Simulation summary

the transition state for diffusion of N into the Si-terminated ZrSi2(021) surface, axes c < a < b, the most weakly bound atom of an adsorbed layer of 4.9 N atoms/nm² (3 per cell), with the others left on the surface, between its most stable site on the surface and that up to 2.58 Å deep
functional: rev-vdW-DF2
remark: the highest saddle may be that of a move along the surface
Δz of N from the topmost clean-surface atoms (positive outward): -0.32 Å
nearest-neighbor N–Si distance: 1.74 Å
nearest-neighbor N–Zr distance: 2.09 Å
shortest distance from this nitrogen atom to another nitrogen atom of the layer: 3.48 Å
N Bader charge: -1.97 e